Simulation summary

Pb2SnS3 [Pmmn], +0.5% biaxial strain in the (001) plane by DFT-r2SCAN -> energy relative to the unstrained cell 0.478 meV/atom, mean in-plane stress, positive in tension 0.664 GPa
rhombohedral zinc indium selenide (ZnIn2Se4) [R3m], (0001) plane strained biaxially by +3% by rev-vdW-DF2 -> energy relative to the unstrained cell 13.00 meV/atom, mean in-plane stress, positive in tension 2.524 GPa